When the gas-phase reaction Ge(SMe)4 → Ge(SMe)3 + SMe is calculated with a collision-limit estimate on ωB97M-V//PBE0-D3(BJ) (remark: not checked against measurements), the maximum possible log10 k∞ at 200 °C, k∞ in s⁻¹ is -13.2, the maximum possible log10 k∞ at 300 °C, k∞ in s⁻¹ is -7.4 and the maximum possible log10 k∞ at 400 °C, k∞ in s⁻¹ is -3.4. When outward diffusion of F at the Al/Co-terminated CoAl(110) surface (1.5 F atoms/nm², from its most stable site up to 2.15 Å deep to that on the surface) is calculated with rev-vdW-DF2 (remark: not checked against measurements), the overall activation barrier Ea (not ZPE-corrected) is 0.04 eV, the zero-point energy (ZPE) contribution to the activation barrier is -0.03 eV and the preexponential factor A at 300 °C is 7.5e+12 s⁻¹.